CF3 adsorbed on bare monoclinic HfO2(-111), coverage 0.76 per nm², intact
functional: r²SCAN+rVV10
closest bonding distance of adsorbate F to surface Hf: 2.42 angstrom
closest bonding distance of adsorbate C to surface O: 1.28 angstrom
largest adsorption-induced change in C-F bond length: 0.116 angstrom

SiO2(101) (α-cristobalite, 4.9 single silanols/nm²), band of the torsion of NH2 bonded to Hf (mixed with the bend of OH bonded to Hf and Si; one mode per cell) at the reacting site after the step O-HfBr3* + NH3 → O-HfBr2(NH2)* + HBr (earlier: HfBr4 binds at O-H and loses Br as HBr), 1.6 nm² surface cell
functional: PBEsol
remark: not checked against measurements; another conformer than in r2SCAN+rVV10; the product may have lower forms; less sure, as it couples to atoms that were held; rough, from few k-points
IR intensity per cell summed over both in-plane directions: 13 km/mol